First-principles data

Compound	Case	Functional	Remark	Log10 of the equilibrium fractional coverage by the intact molecule, ignoring reactions (400 °C)
OH-terminated amorphous SiO2 (4.1 OH nm⁻²)	MoCl5 adsorbed on a full inhibitor layer of 2,2,6,6-tetramethyl-3,5-heptanedione (enol) (bound by Hthd + OH* → C11H19O2* + H2O; 1.4 per nm²), 1.45 nm² supercell, gas pressure 10 Pa	transition-state theory on HSE06-D3(BJ)//r²SCAN+rVV10	not checked against measurements; one patch of a glass that a learned potential made; the reference layer relaxed to a lower form; the slab has a lower form; with estimated vibrations	-7.5